DFT results

BEEF-vdW gives In_Sn in Pd7Sn in #225 (1 in 4) a density of states N(E) averaged over approximately EF ± 0.4 eV of 1.213 states/eV per atom.
rMS-RPBEl predicts that Zr_V in Ta2V3Mo in #166 (1 in 12) (remark: doubtful: the average over energy may be far from the value at the Fermi level itself, and can even change the other way) has a density of states N(E) averaged over approximately EF ± 0.4 eV of 0.809 states/eV per atom.
WC gives neutral V_Cu (site 3 of 5) in ordered Cu7In0.5Ga0.5 in #123 (32-atom cell) a density of states N(E) averaged over approximately EF ± 0.4 eV of 0.292 states/eV per atom.
DFT (LDA) predicts that In_Sn (site 1 of 2) in YRu4Sn6 in #121 (1 in 18) has a density of states N(E) averaged over approximately EF ± 0.4 eV of 0.660 states/eV per atom.